Calculated properties

SnGeS₂Se₂ (P2₁/m, monoclinic), In replacing Sn, on 1 of 4 sublattice sites
functional: vdW-DF2
remark: doubtful: it includes the strain energy of another functional's geometry
substitution energy: 0.09 eV

body-centered cubic Nb, substitutional Al, on 1 of 32 sublattice sites
functional: r2SCAN+SOC
substitution energy: -0.85 eV

Na₅MoNO₄ (Cmcm, orthorhombic), As replacing N, on 1 of 4 sublattice sites
functional: r²SCAN
substitution energy: 0.98 eV

SnSiC₂ (R3m, rhombohedral), Bi replacing Sn, on 1 of 7 sublattice sites
functional: PBEsol+D3(BJ)
remark: doubtful: it includes the strain energy of another functional's geometry
substitution energy: 1.94 eV

Y₈Sb₃Te₄S (R-3m, rhombohedral), Mn replacing Sb, on 1 of 6 sublattice sites
functional: r²SCAN
remark: doubtful
substitution energy: 4.46 eV

Zr₅Te₄ (I4/m, tetragonal), Sc replacing Zr (12-fold site), on 1 of 15 sublattice sites
functional: r²SCAN
substitution energy: 0.22 eV

EuRhAl₄Si₂ (P4/mmm, tetragonal), Pd replacing Rh, on 1 of 4 sublattice sites
functional: MACE-MPA-0 (machine-learned potential)
substitution energy: 0.45 eV

beta-FeSi₂, Ag replacing Fe (site 2 of 2), on 1 of 8 sublattice sites
functional: GGA-PBEsol
remark: doubtful
substitution energy: 4.11 eV

CrIr3 (Pm-3m), In substituting for Cr, 1 in 8
functional: MS-PBEl
remark: doubtful: it includes the strain energy of another functional's geometry
substitution energy: 1.53 eV

Sc4Ge2O (I4/mmm), In substituting for Ge, 1 in 10
functional: HSE06
substitution energy: 1.01 eV

Sr₂Zn₂GeSn (P-6m2, hexagonal), Al replacing Ge, on 1 of 4 sublattice sites
functional: GGA-PBEsol
substitution energy: 0.99 eV

Y3Sc3In2N8 (Pm), Pb substituting for In (site 1 of 2), 1 in 4
functional: MACE-MPA-0 (machine-learned potential)
substitution energy: 1.57 eV

Hg2Zn2SeTe3 (P-4m2), V substituting for Zn, 1 in 8
functional: GGA-PBEsol
substitution energy: 1.23 eV

InAlP₂ (Aem2, orthorhombic), Pb replacing In (site 1 of 2), on 1 of 8 sublattice sites
functional: GGA-PBEsol
substitution energy: 1.47 eV

1T-PtSe₂, Na replacing Pt, on 1 of 18 sublattice sites
functional: HSE06
remark: doubtful: it includes the strain energy of another functional's geometry
substitution energy: 2.04 eV

TiTa₂VC₃ (R3m, rhombohedral), Si replacing C (next to 3 Ta and 3 V), on 1 of 12 sublattice sites
functional: r²SCAN
substitution energy: 2.07 eV

Ti5O9 (P-1), In substituting for Ti (site 1 of 6), 1 in 10
functional: LDA
remark: doubtful: it includes the strain energy of another functional's geometry
substitution energy: 4.47 eV

RuSn₂ (I4/mcm, tetragonal), Ti replacing Sn, on 1 of 16 sublattice sites
functional: HSE06
substitution energy: -0.63 eV

HfAuIn (F-43m, cubic), Cd replacing Au, on 1 of 16 sublattice sites
functional: r²SCAN
remark: doubtful
substitution energy: 2.34 eV

α-P₃N₅ (C2/c, monoclinic), Si replacing N (site 3 of 3), on 1 of 30 sublattice sites
functional: GGA-PBEsol
remark: doubtful: two programs disagree under PBEsol
substitution energy: 5.06 eV

Sc2GaAl3N6 (P4mm), Co substituting for Al (site 3 of 3), 1 in 12
functional: r2SCAN+rVV10
substitution energy: 3.26 eV

Ga₅Al₂As₄Sb₃ (Cm, monoclinic), Te replacing As (site 4 of 4), on 1 of 12 sublattice sites
functional: GGA-PBEsol
remark: doubtful
substitution energy: 0.57 eV

Ca₃Cu₈Ga₃ (P-1, triclinic), Hf replacing Ca (15-fold site), on 1 of 6 sublattice sites
functional: rMS-RPBEl
remark: doubtful: it includes the strain energy of another functional's geometry
substitution energy: -0.33 eV

zircon-type LuVO₄, Cd replacing Lu, on 1 of 8 sublattice sites
functional: vdW-DF2
remark: doubtful: it includes the strain energy of another functional's geometry
substitution energy: 9.00 eV